Calculated properties

| crystal | case | functional | remark | result |
|---|---|---|---|---|
| Si(111) surface with each topmost Si atom bonded to one H atom | etch step (*Si)SiI3 + HF(g) → *SiH + SiI3F(g) (HF breaking the last Si-Si back bond), 1.15 nm² cell | r²SCAN+rVV10 | its k-points omit Γ, so the gap may be too wide | highest occupied level of the slab (before the step, relative to vacuum) -5.29 eV; lowest unoccupied level of the slab (before the step, relative to vacuum) -3.86 eV; highest occupied level of the slab (after the step, with any gaseous product gone, relative to vacuum) -5.05 eV |
| hydroxylated α-cristobalite SiO2(101) (single silanols, 4.9 OH/nm²) | reaction O-ZnCl* + H2O → O-Zn(OH)* + HCl (co-reactant's ligand exchange; following O-H* + ZnCl2 → O-ZnCl* + HCl; the grafted Zn is bonded to one O and one OH of the surface), 1.63 nm² cell | r²SCAN+rVV10 | - | highest occupied level of the slab (before the step, relative to vacuum) -7.90 eV; lowest unoccupied level of the slab (before the step, relative to vacuum) -2.11 eV; change in the cell's outward dipole (at the transition state, from the surface before the step) -0.18 e Å |
| otherwise clean Si(001)(2×1) | reaction CH3* + H* → CH4(g) (recombinative desorption) at facing atoms of two dimer rows (Si-CH3 and Ge-H), 2.36 nm² cell | r²SCAN+rVV10 | a bare dimer is flat rather than buckled in some state; its k-points omit Γ, so the gap may be too wide | highest occupied level of the slab (before the step, relative to vacuum) -5.10 eV; lowest unoccupied level of the slab (before the step, relative to vacuum) -4.50 eV; highest occupied level of the slab (after the step, with any gaseous product gone, relative to vacuum) -5.34 eV |
| germanium (100) surface in the 2×1 reconstruction with one fluorine atom at each end of every dimer | etch step (*Ge)GeF3 + F2(g) → *GeF + GeF4(g) (F2 breaking the last Ge-Ge back bond; once the site has reacted with 2 F2), 1.28 nm² cell | r²SCAN+rVV10 | its k-points omit Γ, so the gap may be too wide | highest occupied level of the slab (before the step, relative to vacuum) -7.50 eV; lowest unoccupied level of the slab (before the step, relative to vacuum) -6.06 eV |
| β-Si3N4(0001) surface with 6.0 NH2/nm² and 6.0 NH/nm² | reaction N-SiH2(NHtBu)* + N → N-SiH(NHtBu)* + NH (hydrogen abstraction by a radical; following N-H* + SiH2(NHtBu)2 → N-SiH2(NHtBu)* + tBuNH2; the grafted Si is bonded to one NH of the surface), 1.50 nm² cell | r²SCAN+rVV10 | - | highest occupied level of the slab (before the step, relative to vacuum) -4.35 eV; lowest unoccupied level of the slab (before the step, relative to vacuum) -0.59 eV; change in the cell's outward dipole (at the transition state, from the surface before the step) -0.11 e Å |